Computed values

BN (space group F-43m), PKA on the N sublattice, bonded to 4 B, 184-atom cell at 0 K, kicked along [0.17 -1 0.01], 48° from pointing at a bonded neighbour, on a line that passes 0.6 Å from the N atom 3.6 Å ahead, one trajectory after a recoil of 29.7 eV | r²SCAN (remark: not checked against measurements) | stored defect energy after relaxation 15.42 eV
Si2N2O, PKA on the O sublattice, sinoite structure, axes c < b < a, bonded to 2 Si, 200-atom cell at 0 K, kicked along [-0.15 1 0.99], 64° from pointing at a bonded neighbour, on a line that passes 0.7 Å from the O atom 3.3 Å ahead, one trajectory after a recoil of 15.7 eV | HSE06 on r²SCAN geometries (remark: not checked against measurements) | stored defect energy after relaxation 8.49 eV
AlF3, PKA on the F sublattice, α-AlF3 structure, bonded to 2 Al, 176-atom cell at 0 K, kicked along [-0.81 -0.19 1 0.1], 79° from pointing at a bonded neighbour, on a line that passes 0.8 Å from the F atom 3.3 Å ahead, one trajectory after a recoil of 35.7 eV | PBEsol on r²SCAN geometries (remark: not checked against measurements; may depend on the cell's size, as an interstitial ended nearer an image of its vacancy) | stored defect energy after relaxation 5.20 eV
Sb2Te3, PKA on the Te sublattice, tetradymite structure, bonded to 3 Sb, 140-atom cell at 0 K, at r2SCAN+rVV10's lattice, kicked about 3° off [0001], 53° from pointing at a bonded neighbour, on a line that passes 2.3 Å from the Te atom 3.8 Å ahead, one trajectory after a recoil of 11.9 eV | RPBE on r²SCAN geometries (remark: not checked against measurements) | stored defect energy after relaxation 1.12 eV
WS2, PKA on the W sublattice, 2H polytype, bonded to 6 S, 150-atom cell at 0 K, at r2SCAN+rVV10's lattice, kicked about 3° off [10-10], 65° from pointing at a bonded neighbour, on a line that passes 1.4 Å from the W atom 2.8 Å ahead, one trajectory after a recoil of 35.7 eV | PBEsol on r²SCAN geometries (remark: not checked against measurements) | stored defect energy after relaxation 9.68 eV
WSe2, PKA on the Se sublattice, 2H polytype, bonded to 3 W, 150-atom cell at 0 K, at r2SCAN+rVV10's lattice, kicked along [-0.18 -0.82 1 0.12], 50° from pointing at a bonded neighbour, on a line that passes 0.8 Å from the W atom 4.1 Å ahead, one trajectory after a recoil of 51.4 eV | RPBE on r²SCAN geometries (remark: not checked against measurements) | stored defect energy after relaxation 6.70 eV
ordered In0.5Ga0.5As, PKA on the Ga sublattice, CuAu-ordered zinc blende structure, bonded to 4 As, 144-atom cell at 0 K, kicked along [-0.61 -1 0.69], 12° from pointing at a bonded neighbour, on a line that passes 0.5 Å from the As atom 2.4 Å ahead, one trajectory after a recoil of 15.7 eV | PBEsol on r²SCAN geometries (remark: not checked against measurements) | stored defect energy after relaxation 4.79 eV
GaSb (space group F-43m), recoiling Sb atom, bonded to 4 Ga, 144-atom cell at 0 K, kicked along [-0.08 -1 -0.75], 33° from pointing at a bonded neighbour, on a line that passes 0.7 Å from the Sb atom 4.3 Å ahead | r²SCAN molecular dynamics (remark: not checked against measurements) | excess energy of the relaxed damaged cell over the undamaged cell following a recoil of 17.2 eV 3.78 eV
AlAs (space group F-43m), PKA on the As sublattice, bonded to 4 Al, 144-atom cell at 0 K, kicked about 3° off [110], 33° from pointing at a bonded neighbour, on a line that passes 0.2 Å from the As atom 4.0 Å ahead | r²SCAN molecular dynamics (remark: not checked against measurements) | excess energy of the relaxed damaged cell over the undamaged cell following a recoil of 32.6 eV 5.79 eV | excess energy of the relaxed damaged cell over the undamaged cell following a recoil of 35.7 eV 5.79 eV
AlSb (space group F-43m), PKA on the Sb sublattice, bonded to 4 Al, 144-atom cell at 0 K, kicked about 3° off [100], 52° from pointing at a bonded neighbour, on a line that passes 2.0 Å from the Al atom 4.7 Å ahead, one trajectory after a recoil of 13.1 eV | RPBE on r²SCAN geometries (remark: not checked against measurements) | stored defect energy after relaxation 6.72 eV
HfO2, PKA on the O sublattice, monoclinic baddeleyite structure, axes a < b < c, β = 99°, bonded to 3 Hf, 192-atom cell at 0 K, kicked along [-0.48 0.21 1], 46° from pointing at a bonded neighbour, on a line that passes 1.1 Å from the O atom 2.5 Å ahead | r²SCAN molecular dynamics (remark: not checked against measurements) | excess energy of the relaxed damaged cell over the undamaged cell following a recoil of 88.7 eV 5.07 eV